Cr2Fe in Fmmm; AM05; density of states within about 0.2 eV of the Fermi energy 0.877 states/eV per atom; average electron speed at the Fermi level 3.741 10⁵ m/s; DOS spin polarization near E<sub>F</sub> 9.20 %; largest local magnetic moment (spin contribution) 1.854 μB
MoIrNi in P2<sub>1</sub>/m, -0.5% biaxial strain parallel to (001); PBEsol; calculated energy gap 0.00 eV